According to DFT-PBE, Ga6P3As2Sb (Cm) has a calculated smallest direct gap of 0.361 eV.
According to DFT-PBE, Al2 As1 P1 (R3m, rhombohedral) (-2.4% isotropic strain within the (0001) plane) has a calculated smallest direct gap of 2.113 eV.
According to DFT-PBEsol, Ni2 Rh1 (P-3m1, trigonal) has a magnetic moment of 0.63 μB per atom.
At the DFT-PBE level, LiPF<sub>6</sub> (lithium hexafluorophosphate) (R-3, rhombohedral) (+3% biaxial (0001) strain at constant perpendicular cell length) shows a lowest optical phonon at the zone centre (negative if imaginary) of 33.99 cm⁻¹, a mean electronic relative permittivity of 1.811, a long-wavelength refractive index (mean over directions) of 1.346 and a birefringence (extraordinary less ordinary index) of 0.000.